Computed values

* Zr2Fe3Si (21-30) surface [P63/mmc, #194]: r2SCAN vacuum work function 3.86 eV
* Hf4CO (0001) surface [R-3m, #166]: r²SCAN+rVV10 vacuum work function 4.15 eV
* Sr8PtN4 (0001) surface [R-3m, #166]: r²SCAN+rVV10 vacuum work function 3.46 eV
* ScMo2O6 (2 1 1) surface [P42/mnm, #136]: r2SCAN vacuum work function 4.61 eV
* Sc4BiS2 (1 3 1) surface [Cmcm, #63]: r2SCAN vacuum work function 3.42 eV
* Sc6RuTe2 [P-62m], (10-10) surface: r2SCAN vacuum work function 3.06 eV
* TcIr4 (1 2 0) surface [I4/m, #87]: r2SCAN vacuum work function 4.69 eV
* SrAg2Si2 (1 0 3) surface [I4/mmm, #139]: r2SCAN vacuum work function 3.70 eV
* In11S16 (0 0 1) surface [P-4m2, #115]: r²SCAN+rVV10 vacuum work function 4.42 eV
* Hf2Te3 [R-3], (2-1-16) surface: r²SCAN+rVV10 vacuum work function 3.94 eV
* TiW7 (1 1 3) surface [P4/mmm, #123]: r²SCAN+rVV10 vacuum work function 4.52 eV
* Sr2Ga [Pnma], (112) surface: r²SCAN+rVV10 vacuum work function 2.91 eV
* murchisite (Cr5S6), (2-1-12) surface: r2SCAN vacuum work function 4.74 eV
* MnNi6Ge [Fm-3m], (110) surface: r2SCAN vacuum work function 4.36 eV
* Sc2MgZn3 (1 1 1) surface [P4/mmm, #123]: r2SCAN vacuum work function 3.80 eV
* Pd5Al3 (1 0 0) surface [Pbam, #55]: r2SCAN vacuum work function 4.47 eV